{"compound": "the transition state of the gas-phase ligand exchange WBr5 + SiH2Cl2 → WBr4Cl + SiH2BrCl", "system": "doublet path", "method": "ωB97X-D3(BJ)", "breaking tungsten–bromine bond distance [Å]": 2.59, "Mayer bond index of the breaking W···Br bond": 0.64, "breaking silicon–chlorine bond distance [Å]": 2.31, "Mayer bond index of the breaking Si···Cl bond": 0.69, "distance between the W and Cl atoms of the bond being made [Å]": 2.50, "forming-bond W-Cl Mayer BO": 0.56}
{"compound": "GaP(001)-(2×2):H", "system": "reaction Si2H6(g) + H* → SiH3* + SiH4(g) (exchange with a surface group; the molecule's Si atom bonds to the surface group's H atom, and the rest of the molecule stays on the surface) at a surface P atom, one H per dimer, 1.18 nm² cell", "method": "RPBE//r2SCAN+rVV10", "remark": "not checked against measurements", "forward barrier from the adsorbed state [eV]": 1.60, "E(TS) − E(separated reactants) [eV]": 1.96, "reverse energy barrier from the product state before desorption [eV]": 1.40, "effective activation barrier E_eff (maximum height of any state above any preceding state, desorption included) [eV]": 1.96}